| Compound | Symmetry | System | Functional | Result |
|---|---|---|---|---|
| TiCoGe (titanium cobalt germanide) | P63mc | - | DFT-PBEsol | bulk modulus 167 GPa |
| ordered HgSn0.5Ge0.5As0.5P1.5 | P1 | - | DFT (r2SCAN) | energy of mixing from Hg2SnGeAs4 and Hg2SnGeP4 in the I-4 structure 2.888 meV/atom |
| C2HfNTi2 | I4mm | H_{i}^×, simulation box of 30 atoms | HISS | density of states within about 0.4 eV of the Fermi level 0.185 states/eV per atom |
| Y3AsSb2 | Fmmm | - | CHGNet 0.3.0 (machine-learned potential) | volume 28 Å³/atom |